Simulation summary

With DD-RSH-CAM, we obtain for a missing S atom in bismuth copper sulfide (Bi4Cu4S9) in Pnma (Wyckoff position 4c at (0.19, 0.25, 0.25)) (remark: further charges may be stable) a trap level E_t − E_v (0/−2) of 1.36 eV and a trap depth E_c − E_t (0/−2) of 0.38 eV.